Calculated properties

reactant complex of the gas-phase abstraction Cu(P(CH3)3)(acac) + CH3 → Cu(P(CH2)(CH3)2)(acac) + CH4, doublet; acac: acetylacetonate | PW6B95-D3(BJ)//ωB97X-D3(BJ) (remark: not checked against measurements) | enthalpy at 298 K relative to the separated reactants: -64.4 kJ/mol
gas-phase ion-pair formation e⁻ + As(NMe2)3 → As(NMe2)2⁻ + NMe2⁺ (rearranged) + e⁻ | B2GP-PLYP-D3(BJ)//ωB97X-D3(BJ) (remark: not checked against measurements) | thermochemical threshold energy at 0 K: 7.39 eV